DFT results

| Formula | Space group | System | Theory | Remark | Result |
|---|---|---|---|---|---|
| Ba-Mg-Ga compound Ba5Mg4Ga | - | (110) thin film, roughly 9 Å in thickness, corresponding to a {110} face of the cubic parent | HSEsol | - | work function 2.57 eV |
| Al4PSb3 | Cm | - | HSE06 hybrid DFT | - | theoretical band gap 0.92 eV |
| Sc2Zr2Se3S3 | Pm, no. 6 | - | HSE06 hybrid DFT | - | volume 23.0 Å³ per atom |
| Ge7C5 | Cm, no. 8 | aluminum-for-germanium substitution (site 5 of 7), substitution level 1/21 | MACE-MPA-0 (machine-learned potential) | doubtful: it relaxed to a cell whose proportions differ from the given one's by over 8% | substitution energy -0.89 eV |
| Ge2Te3 | R-3m | - | SevenNet-l3i5 (machine-learned potential) | - | volume 28.0 Å³ per atom |
| La2ScIr4Ga3 | C222 | Pd substituting for Ir (site 3 of 3), 1 in 12 | r2SCAN meta-GGA | - | lattice constant a 6.020 Å; lattice constant b 6.018 Å; lattice constant c 10.83 Å; mean distance from the doped site to its 5 nearest neighbours 2.685 Å; change in volume per atom 0.472 % |
| KNi2TeSe | Cmcm, no. 63 | - | GGA-PBEsol | doubtful: the cell and its end members may not have kept one structure | energy of mixing from KNi2Te2 and KNi2Se2 in the I4/mmm structure -2.251 meV/atom |
| Ti-Au-In compound Ti4AuIn3 | P4/mmm, no. 123 | zinc-for-indium substitution (site 2 of 2), substitution level 1/12 | PET-MAD-S 1.6 (machine-learned potential) | - | substitution energy 0.00 eV |